{"formula": "Cu (111), bare", "case": "inhibitor layer of (dimethylamino)dimethyl(octyl)silane (bound by SiMe2(nOct)(NMe2) → SiC12H28N* + ½ H2), 1.48 nm² supercell, coverage of 0.7 molecules/nm²", "xc": "r2SCAN+rVV10", "mean length of the C-Cu bonds to the surface [Å]": 2.02, "mean length of the N-Cu bonds to the surface [Å]": 2.20, "mean Bader charge of a molecule's largest adsorbed fragment [e]": -0.38, "change in the cell's dipole moment from the uninhibited surface (positive if its positive end points outward) [e Å]": 0.89}